First-principles data

Mn2RhSn3 (Cmmm), (001) slab by BEEF-vdW, on RPBE's structures => adsorption energy ΔE_O calculated with the BEEF-vdW functional -0.34 eV
WC-type MoP, (10-11) slab by BEEF-vdW, on RPBE's structures => adsorption energy ΔE_O calculated with the BEEF-vdW functional -0.88 eV, adsorption energy ΔE_N calculated with the BEEF-vdW functional -0.35 eV, BEEF-vdW adsorption energy difference (N minus O) 0.53 eV
EuGe2-type CaSi2, (01-11) slab by BEEF-vdW, on RPBE's structures => adsorption energy ΔE_O calculated with the BEEF-vdW functional -1.78 eV, E_ads of OOH (BEEF-vdW) 1.88 eV, oxygen adsorption energy minus OOH adsorption energy calculated with the BEEF-vdW functional -3.67 eV
LuAgSn (P-62m), (11-21) slab by BEEF-vdW, on RPBE's structures => adsorption energy ΔE_O calculated with the BEEF-vdW functional -2.44 eV, E_ads of OOH (BEEF-vdW) 1.85 eV, oxygen adsorption energy minus OOH adsorption energy calculated with the BEEF-vdW functional -4.29 eV